{"formula": "Sr2TiRuO6", "sg": "P4/mmm", "xc": "r2SCAN meta-GGA", "remark": "the magnetic order is undecided", "magnetic moment [μB/atom]": 0.0}
{"formula": "tetragonal Cu2MgSnTe4", "sg": "I-4, no. 82", "xc": "r2SCAN+rVV10", "shear modulus [GPa]": 20, "Young's modulus [GPa]": 52}
{"formula": "triclinic SrH4P2O6", "sg": "P-1, no. 2", "xc": "HSE06+D3", "theoretical band gap [eV]": 8.5}
{"formula": "cotunnite-type CaH2", "sg": "Pnma", "xc": "diffusion Monte Carlo on cohesion (with LDA's fixed nodes)", "cohesive energy by diffusion Monte Carlo [eV per atom]": 2.84, "experiment": "cohesive energy = 2.75 eV per atom"}